{"formula": "HfF₄(100) surface", "case": "ligand transfer F* + In(CH3)3 → CH3* + InF(CH3)2, which hands CH3 to a top Hf atom (originally bonded to 6 F), surface unit cell of 1.52 nm²", "xc": "r²SCAN+rVV10", "d_C-Hf (new bond, product) [angstrom]": 2.16}
{"formula": "clean Si(111)-(2×2) adatom–rest-atom surface", "case": "O atom (in C2H4O2; bonded to C, and to Si of the surface) of reacted acetic acid (inserted into a surface Si-Si bond), coverage 0.65 × 10¹⁴ cm⁻²", "xc": "r²SCAN ΔSCF on r²SCAN+rVV10 geometries", "remark": "the real surface's full reconstruction is left out; other products may be lower", "O 1s BE (vs. E_vac of the adsorbate-free surface, one-point calibration to experiment) [eV]": 536.16}
{"formula": "adsorbed HCOOH on a bare β-Si₃N₄ (0001) surface", "case": "0.67 intact molecules per nm²", "xc": "r²SCAN+rVV10", "remark": "the surface is metastable, as it has a lower form; at best metastable, as a reacted form is lower in r2SCAN+rVV10", "adsorption-induced deformation energy of the surface [eV]": 1.06, "deformation energy of the adsorbate [eV]": 2.26, "interaction energy of the deformed adsorbate and surface [eV]": -6.15, "dispersion component of the adsorption energy from the nonlocal correlation functional [eV]": -0.25, "zero-point energy change upon adsorption (ΔZPE) [eV]": 0.10, "maximum harmonic frequency of the adsorbate [cm-1]": 3590}
{"formula": "the aqueous cleavage of the Si-Ge bond of Si(OSiH3)2(GeH3)-GeH3 (a cluster model of SiGe under its native oxide) by F⁻", "case": "3 further explicit waters, etchant at 1 mol/L, associative path", "xc": "LC-ωPBE-D3(BJ)/SMD//B3LYP-D4", "remark": "this method missed its lab check", "ΔG‡(TS1) vs. separated reactants (Si–F formation, 25 °C) [kJ mol⁻¹]": 43.6}
{"formula": "the gas-phase protolysis Ta(CH3O)4(OH) + H2O → Ta(CH3O)3(OH)2 + CH3OH", "xc": "transition-state theory with Eckart tunneling on PW6B95-D3(BJ)//ωB97X-D3(BJ)", "remark": "the same calculation in ωB97M-V missed its lab check on rates; overstated, as the saddle lies below the reactants", "log₁₀ of the second-order rate constant (cm³ molecule⁻¹ s⁻¹) in the infinite-pressure limit at 100 °C": -13.4, "log₁₀ of the second-order rate constant (cm³ molecule⁻¹ s⁻¹) in the infinite-pressure limit at 200 °C": -13.5, "log₁₀ of the second-order rate constant (cm³ molecule⁻¹ s⁻¹) in the infinite-pressure limit at 300 °C": -13.5, "log₁₀ of the second-order rate constant (cm³ molecule⁻¹ s⁻¹) in the infinite-pressure limit at 400 °C": -13.5}
{"formula": "Ir at the Σ17 (530)[001] symmetric tilt grain boundary in bcc Mo", "case": "substituting on the most open Mo site, one solute atom per 0.87 nm²", "xc": "r²SCAN", "remark": "this method missed its lab check", "energy of the segregated solute minus that of the solute on a substitutional site in bulk Mo [eV]": -0.67}
{"formula": "monoclinic HfO₂", "case": "substitutional lutetium on the hafnium site adjacent to substitutional zirconium on the hafnium site, charge +1, spin 1, about C1 symmetry, nucleus: O with 2 Hf at 2.04 to 2.09 Å and 1 Lu at 2.13 Å, 2.84 Å from the atom with the most spin", "xc": "r²SCAN on HSE06 geometries", "remark": "in a test radical the isotropic part was over 25% off the all-electron value", "isotropic hyperfine interaction with the oxygen-17 nucleus [MHz]": -7.22, "anisotropic ¹⁷O hyperfine coupling constant b (A∥ = a + 2b) [MHz]": -4.15}
{"formula": "zincblende SiC", "case": "substitutional platinum on the silicon site, total magnetic moment 0 μB for q = +2 and 1 μB for q = +1", "xc": "HSE06", "remark": "the same atoms are lower as another defect; such values missed their lab check", "relaxation energy in charge state +2, from the equilibrium geometry of charge state +1 [eV]": 0.28, "dimensionless Huang–Rhys coupling constant S for the defect relaxing in charge state +2 from its charge +1 geometry": 4.4, "effective phonon energy ħΩ in charge state +2, along the +2/+1 configuration coordinate [meV]": 55, "relaxation energy in charge state +1, from the equilibrium geometry of charge state +2 [eV]": 0.30, "dimensionless Huang–Rhys coupling constant S for the defect relaxing in charge state +1 from its charge +2 geometry": 4.4, "effective phonon energy ħΩ in charge state +1, along the +2/+1 configuration coordinate [meV]": 58}
{"formula": "single-layer MoS₂", "case": "one impact of a neutral 5 eV O atom, incident along the normal, aimed at a point 0.1 Å from the highest Mo atom, on a line that passes 1.77 Å from S at the top and 1.80 Å from S at the top, slab at 0 K, at the moment of the greatest force on the projectile", "xc": "PBEsol on r²SCAN geometries", "remark": "not checked against measurements; one trajectory, not a mean", "E_pot − E_pot(slab at rest, projectile at ∞) [eV]": 0.97}
{"formula": "amorphous InGaZnO_x (In/Ga/Zn molar ratio 1/4/1)", "case": "Zn atom (bonded to 4 O; 3.08 Å from the defect) at interstitial H (charge +1; as a hydroxyl; nearest metals Ga at 2.3 Å, In at 2.5 Å, In at 2.5 Å, Ga at 2.6 Å and Ga at 2.8 Å)", "xc": "r²SCAN", "remark": "not checked against measurements; a learned potential made the glass; without the cell's charged background, about 0.2 eV higher per unit of positive charge; with the core hole its sign may differ", "Zn 1s XPS binding energy shift (initial-state approximation) referenced to the mean of all Zn sites in the defect-free film [eV]": 0.07, "initial-state contribution to the Zn 1s binding energy shift, referenced to the same atom with no defect present [eV]": 0.19}
{"formula": "3.12 cat.% Mg-doped tetragonal ZrO₂ (P42/nmc) with 1.56% compensating plus 3.12% uncompensated vacancies on the O sites", "case": "fully relaxed Zr₃₁MgO₆₁ supercell, one special quasi-random structure", "xc": "PBEsol", "remark": "the same calculation in r2SCAN+rVV10 missed its lab check", "energy relative to the polar o-phase (Pca2_1) [meV per formula unit]": 9.9}
{"formula": "first transition state in the aqueous cleavage of the Hf-O bond of Hf(OH)3-OSi(OH)3 (a cluster model of a silicate of Hf) by F⁻", "case": "3 further explicit waters, etchant at 1 mol/L, a path on which the metal first binds the new group; at this point: Hf-F forms", "xc": "B3LYP-D4/C-PCM", "magnitude of the imaginary vibrational frequency [cm-1]": 103, "hafnium–fluorine separation along the forming bond [angstrom]": 2.789}
{"formula": "bare (0001)-oriented ruthenium surface", "case": "ordered monolayer of the phosphonic acid C6H2F5O3P (R-PO(OH)2 → RPO3H* + ½ H2, R = pentafluorophenyl), 2.65 molecules/nm², 1 per cell", "xc": "optB88-vdW on rev-vdW-DF2 geometries", "remark": "not checked against measurements; noisy by about 0.05 eV", "bare-substrate work function [eV]": 5.32}
{"formula": "amorphous InGaZnO_x (In/Ga/Zn molar ratio 2/1/3)", "case": "In atom (bonded to 6 O at 2.07 to 2.42 Å), quenched structure 7, no defects", "xc": "HSE06 on r²SCAN geometries", "remark": "such values missed their lab check, which had only other elements; a learned potential made the glass; the sign means little, as η is near 1", "nuclear quadrupole interaction constant C_Q(¹¹⁵In) [MHz]": 223}
{"formula": "bond cleavage in Mo(NH₂)(PF₃)₄* yielding Mo(NH)(PF₃)₄* and H* on the Mo/N-terminated (001) facet of β-phase Mo₂N", "xc": "RPBE//rev-vdW-DF2", "activation barrier relative to the adsorbed reactant [eV]": 1.23}
{"formula": "reaction Ir(MeCp)(chd)* → Ir(cyclo[C(CH2)CHCHCHCH])(chd)* + H* on Ir(211) precovered with 1.6 (MeCp) per nm²", "case": "1.82 nm² cell, chd: 1,3-cyclohexadiene", "xc": "harmonic transition-state theory on r²SCAN+rVV10//rev-vdW-DF2", "remark": "the same calculation in rev-vdW-DF2 missed its lab check on clean surfaces' barriers; may be too fast, as any rise to the separated fragments isn't counted", "log₁₀ of the reaction probability per gas-surface collision at 300 °C, without blocking by the layer": 0.0}